Simulation summary

Crystal & Case & Theory & Remark & Result \\
\hline
fcc Ir(111) / 4 atomic planes of CsCl-type RuAl(110) / fcc Ir(111) junction & listed from the bottom up, matched at 15:8:15 surface cells, strained by up to 2.2%, close-packed rows parallel, the two leads twinned & RPBE & the same calculation in r2SCAN missed its lab check; an idealized interface & work of adhesion between the RuAl and the upper Ir 3.94 J m-2 \\
coincidence interface of Ru(0001) with O-terminated α-quartz SiO2(0001) & 13:4 lattice match, 13.9° rotation, strains of -0.9% and -0.9% in SiO2 & PBEsol & the same calculation in r2SCAN missed its lab check; an idealized interface; the bare oxygen-rich face may have a lower form & work of adhesion per unit area 4.21 J m-2 \\
MnP-type NiSi(010) / CsCl-type RhAl(110) junction & bottom-up sequence, lattice matching 4:9 (surface cells), largest strain 2.1%, in-plane rotation of close-packed rows 9° per successive crystal & r2SCAN & this method missed its lab check; an idealized interface & work of adhesion between NiSi (bottom) and RhAl (top) 3.04 J m-2 \\
fcc Cu(111) / Pnma Rh2Si(010) junction & listed bottom to top, 14:2 surface-cell match, strain ≤ 2.7%, close-packed rows parallel & r2SCAN & this method missed its lab check; an idealized interface & work of adhesion between the lower Cu and the upper Rh2Si 2.93 J m-2 \\
the C40 VSi2(0001) / 7 atomic planes of Ta-terminated rock-salt TaN(111) / C40 VSi2(0001) junction & listed from the bottom up, matched at 3:7:3 surface cells, strained by up to 3.1%, each crystal's close-packed rows turned from the last one's by 18° then 18° & PBEsol & the same calculation in r2SCAN missed its lab check; an idealized interface & Wa, TaN/overlying VSi2 interface 5.00 J m-2 \\
Al-terminated θ-CuAl2(110) / 7 atomic planes of Ta-terminated rock-salt TaN(111) / Al-terminated θ-CuAl2(110) junction & layers given from bottom to top, coincidence supercell of 3:7:3 surface cells, strain ≤ 2.1%, close-packed directions rotated by 17° then 17° from one crystal to the next & r2SCAN & this method missed its lab check; an idealized interface; a lower structure may exist & Wa, TaN/overlying CuAl2 interface 2.78 J m-2 \\
hcp Ru(0001) / D023 Al3Zr(114) junction & bottom-up sequence, lattice matching 28:3 (surface cells), largest strain 1.1%, in-plane rotation of close-packed rows 13° per successive crystal & r2SCAN & this method missed its lab check; an idealized interface & work of adhesion between the lower Ru and the upper Al3Zr 3.85 J m-2 \\
Ta-terminated rock-salt TaN(111) / bcc Mo(110) junction & bottom-up sequence, lattice matching 5:6 (surface cells), largest strain 0.7%, in-plane rotation of close-packed rows 19° per successive crystal & PBEsol & the same calculation in r2SCAN missed its lab check; an idealized interface & adhesion energy of molybdenum on TaN 5.38 J m-2 \\